DFT results

According to HSE06, the point defect C_{Cd} in cubic CdMg3Te4 (space group P-43m, cubic) (ordered phase of the alloy) has a shortest C–Te bond length, q = +2 of 2.25 angstrom, an off-centre displacement of the C atom at charge +2 of 0.04 angstrom, a shortest C–Te bond length, q = +1 of 2.34 angstrom, an off-centre displacement of the C atom at charge +1 of 0.03 angstrom, a shortest C–Te bond length, q = -1 of 2.15 angstrom and an off-centre displacement of the C atom at charge -1 of 1.87 angstrom.